First-principles data

At the PBEsol + Boltzmann transport with a constant relaxation time level, monoclinic Ba₃Ge₂N₂ (#11) (after r2SCAN structural relaxation, unit cell with b < a < c) (remark: the same calculation in r2SCAN missed its lab check on Hall coefficients for a constant mean free path; without dispersion, so weakly bound layers or chains may lie too far apart; a component's sign depends on the scattering that is assumed; so anisotropic that a polycrystal's value can lie far from the mean; numerically unsure, as it hardly conducts in one direction) shows an ordinary RH at 295 K (low-field limit, directional average, negative if electron-like) of -15.1 ×10⁻¹⁰ m³/C.
At the rev-vdW-DF2 level, the step from cyclo[C(CH₂CH₂)CH(O)CHCHCHCH]* and O* (initial state) to cyclo[C(CHCH₂)CH(O)CHCHCHCH]* and OH* (final state) on the Ru(101̄5) facet (remark: a lower path, on which other bonds change too, may exist) shows a d(C–H) at the transition state for the bond being cleaved of 1.35 Å, a dTS(H-O), forming bond of 1.19 Å, a magnitude of the imaginary vibrational wavenumber at the saddle point, slab kept rigid of 1306 cm-1, a Bader charge on the adsorbate in the transition state (net) of -1.58 e and a ZPE correction to Ea,fwd of -0.17 eV.
At the rev-vdW-DF2 level, SiBr₂Cl_ads → SiBrCl_ads + Br_ads on silicon-terminated TiSi₂(111) with the C54 structure (remark: not checked against measurements) shows a reaction energy with each species adsorbed separately of -0.05 eV.
At the rev-vdW-DF2 level, SiI₃N(C(CH₃)(NCH₃))(CH₃) on the CoSi(100) surface terminated by both Co and Si (remark: a lower, chelated state may have been missed; some starts fell apart, so it may be short-lived) shows a shortest N–Si bond length between adsorbate and surface of 1.89 Å, a shortest N–Co bond length between adsorbate and surface of 2.06 Å, a shortest C–Co bond length between adsorbate and surface of 2.06 Å, a shortest I–Co bond length between adsorbate and surface of 2.54 Å, a longest C-N bond length in the adsorbate of 1.48 Å and an intra-adsorbate C–C bond length of 1.52 Å.
According to harmonic transition-state theory on RPBE//rev-vdW-DF2, the reaction RuO4* → RuO3* + O* on Al-terminated RuAl(100) precovered with 6.5 CH3 per nm² (supercell area of 1.07 nm²) (remark: the surface itself rearranges; the layer rearranges into a higher form than its reference, and a lower one may exist; the barrier may be too high, as the path starts above the reactants' lowest state; the saddle has no imaginary mode on a rigid slab; may be too fast, as any rise to the separated fragments isn't counted) has a lg(k_fwd/s⁻¹) at 200 °C of 3.0, a lg(k_fwd/s⁻¹) at 300 °C of 4.8 and a lg(k_fwd/s⁻¹) at 400 °C of 6.0.
At the PBEsol ΔSCF on r²SCAN+rVV10 geometries level, a C atom (bonded to 3 H and Al) of intact adsorbed AlMeCl2 on bare NiAl(110) (coverage 1.08 per nm²) (remark: not checked against measurements) shows a core-level C 1s binding-energy shift (relative to C bonded to 3 H and Al in gaseous AlMeCl2, after adding the adsorbate-free surface's work function) of -2.47 eV.
According to ωB97M-V//ωB97X-D3(BJ), the gas-phase dissociation OsF2⁺ → OsF⁺ + F (remark: not checked against measurements) has a dissociation energy at 0 K of 4.05 eV.
At the ωB97M-V/SMD//B3LYP-D4 level, the aqueous cleavage of the Si-N bond of SiH-NH at a corner of the cage Si4(NH)6, whose other corners bear H (a cluster model of silicon nitride) by water (competing direct path, no adduct formed, not the lowest path found, 3 extra explicit waters, pure water) (remark: this method missed its lab check; ωB97M-V's Si-N barriers are far below those from measured etch rates) shows a Gibbs free energy barrier at 25 °C (largest rise from the reactants or any preceding minimum) of 81.5 kJ mol⁻¹.
At the PBEsol on r²SCAN geometries level, Ru migration by the vacancy mechanism in Al3Sc (Pm-3m) (on Al's site, paired with a vacancy of Al) (remark: the same calculation in r2SCAN missed its lab check) shows an activation energy of diffusion at a fixed vacancy concentration of 2.03 eV.
At the RPBE on rescaled PBEsol geometries level, the step along [001] on the (110) surface of Ta (Im-3m) (unreconstructed, one layer high, from the vicinal (310) surface with terraces 4.6 Å wide) (remark: the same calculation in r2SCAN+rVV10 missed its lab check) shows an energy to form one repeat length of step edge of 414 meV and a ledge energy per unit length of 124.0 meV/Å.
According to RPBE on rescaled rev-vdW-DF2 geometries, the Ru_Al defect in the first atomic plane of the Al-terminated (001) facet of θ-CuAl₂ (structural relaxation displaces ruthenium from the site) (remark: the same calculation in rev-vdW-DF2 missed its lab check on pure metals; run without spin, though it may be magnetic) has a substitution energy E_sub (Ru on the Al site, elemental solid reference states) of -0.06 eV and an energy of segregation from the corresponding site 4.7 Å deep to this site (negative if favorable) of 0.09 eV.
At the transition-state theory on rev-vdW-DF2//r²SCAN+rVV10 level, the reaction [C5H7O2]* + Ru(tmm)(CO)3 → [C5H7O2]Ru(tmm)(CO)2* + CO (Ru(tmm)(CO)3 = tricarbonyl(trimethylenemethane)ruthenium) at a full inhibitor layer of acetylacetone (enol) (bound by Hacac + OH* → C5H7O2* + H2O; 3.0 per nm²) on hydroxylated m-ZrO₂(1̄11) slab carrying 4.5 bridging OH per nm² (at a gas pressure of 10 Pa, in a 1.33 nm² simulation cell) (remark: not checked against measurements; from a constrained structure, not a true saddle; with estimated vibrations) shows a log10 k_fwd (k_fwd in s⁻¹, adsorbed reactant) at 250 °C of -36.1.
At the r²SCAN+rVV10 level, wurtzite Al₀.₆₇Sc₀.₃₃N:Hf with 6.25% cation-site substitution and 2.08% of cation sites vacant for charge compensation (no applied stress, one quasirandom Al₂₈Sc₁₆Hf₃N₄₈ supercell, single-domain homogeneous reversal by way of the h-BN-type structure) shows a mean anion displacement relative to the cations of 0.891 Å and a path-averaged dynamical charge of the anion of -3.06 e.
At the ωB97M-V level, the gas-phase reaction Ti(iBu)4 → TiH(iBu)3 + Me2C=CH2 shows an imaginary frequency of the transition state (absolute value) of 110 cm-1, a r‡(C···H), breaking of 2.001 Å, a r‡(Ti···C), breaking of 2.412 Å and a dTS(Ti-H), forming bond of 1.698 Å.
At the r²SCAN level, the 18 O atoms (those within 4 Å of the defect) at an O vacancy holding two H (charge 0; as two H on metals; the missing O was bonded to 3 Zn; nearest metals Zn at 1.6 Å, Zn at 2.1 Å, Zn at 2.3 Å, Zn at 3.1 Å and In at 3.7 Å) in a-InGaZnO₄ (cooling rate 270 K/ps) (remark: not checked against measurements; a learned potential made the glass) shows an initial-state ⟨EB(defect) − EB(no defect)⟩ for the O 1s level of the same atoms of 0.02 eV.
According to PBE0-D3(BJ)//ωB97X-D3(BJ), the gas-phase oxidative addition Ru(CH3)Cp(CO) + SiH2Cl2 → Ru(SiH2Cl)(CH3)CpCl(CO) (remark: the same calculation in ωB97M-V missed its lab check on transition metals' reaction enthalpies; the bond is only partly broken in the product) has a ΔrH(298 K) of -104.1 kJ mol⁻¹.
At the ωB97M-V without VV10//ωB97X-D3(BJ) level, gaseous IrCp(CO)(PF3) (name: carbonyl(cyclopentadienyl)(trifluorophosphine)iridium) (remark: not checked against measurements) shows a static electronic polarizability (αxx + αyy + αzz)/3 of 18.5 Å³.
At the r²SCAN+rVV10 level, a free-standing wurtzite (P6_3mc) AlN(101̄0) slab with 6 cation layers ((2×1) surface cell of 31 Å², 2 H₂O adsorbed per side) (remark: not checked against measurements) shows a polar displacement at the film centre normalised to bulk, projected on the bulk polarisation direction of 100 %, a mid-film cation–anion polar displacement (in-plane magnitude) of 0.588 Å and a magnitude of the out-of-plane cation–anion polar displacement at the film center of 0.000 Å.
According to r²SCAN+rVV10, a surface Hf atom (bonded to 4 O, and to N of the adsorbate; 0.8 Å below the adsorbate-free surface's top heavy atom) beside intact adsorbed pyridine on bare, unpassivated (001) surface of the monoclinic polymorph of HfO₂ (coverage 0.95 × 10¹⁴ cm⁻²) (remark: the surface is metastable, as it has a lower form; a bond of the surface opens) has a shortest Hf–O bond length of 1.91 Å, a distance from Hf to its farthest bonded O neighbor of 2.13 Å and an interatomic distance of the Hf-N bond (substrate to adsorbate) of 2.28 Å.
At the LAK on r²SCAN geometries level, an O atom (neighbours In at 2.09 Å (which has 5 O), In at 2.11 Å (5 O), In at 2.15 Å (5 O); 1.93 Å from the defect) at an O vacancy (charge +2; the missing O was bonded to 4 In; nearest metals In at 2.1 Å, In at 2.4 Å, In at 2.5 Å, In at 2.6 Å and Zn at 3.7 Å) in non-crystalline In–Ga–Zn oxide with [In]:[Ga]:[Zn] = 5:1:3 (remark: such values missed their lab check; a learned potential made the glass) shows a ¹⁷O QCC (C_Q) of 4.59 MHz and a ηQ of 0.50.
According to PBEsol on r²SCAN geometries, Mo on Ti's site in amorphous TiSi (mean over sites) (remark: not checked against measurements; a learned potential made the glass; sites were chosen for an easy hop of the host's atom) has an E_bind to an adjacent Ti vacancy (> 0 for attraction) of -0.05 eV, an Em (hop into adjacent Ti vacancy) of 1.13 eV and a vacancy-hop activation energy relative to Ti self-diffusion (migration barrier difference minus binding energy) of 0.35 eV.
At the detailed balance with unit sticking on optB88-vdW//rev-vdW-DF2 level, SiBr2I2 adsorbed on Si-terminated Mo3Si(110) (remark: the same calculation in rev-vdW-DF2 missed its lab check on binding energies) shows a desorption rate constant at 200 °C, log10(k/s⁻¹) of -6.7, a desorption rate constant at 300 °C, log10(k/s⁻¹) of -2.5 and a desorption rate constant at 400 °C, log10(k/s⁻¹) of 0.4.
According to B3LYP-D4/C-PCM, the first intermediate in the aqueous cleavage of the Si-N bond of Si(OH)3-NHSiH3 (a cluster model of silicon nitride) by HF2⁻ with NH4⁺ (3 further explicit waters, etchant at 1 mol/L, its parts already together, associative path; at this point: adduct) has a Si–N distance to the leaving group of 1.730 Å, a Si-F bond length (entering group) of 1.781 Å and a new bond–leaving group bond angle of 88 degrees.
According to RPBE//rev-vdW-DF2, the reaction TiCpCl3* → TiCl3* + (Cp)* on Si-terminated TiSi(210) (axes b < c < a) (remark: this method puts whole depositions too far uphill) has a reaction energy with each species adsorbed separately of -0.33 eV.